formula  symmetry  case  functional  work function φ [eV]
BaMo3Te3  P63/m  (0001) surface, 11.4 Å film  HSE06 hybrid DFT  3.24
Ca2Bi3(100)  C2/m, No. 12  t_film = 12.0 Å  r2SCAN meta-GGA  4.25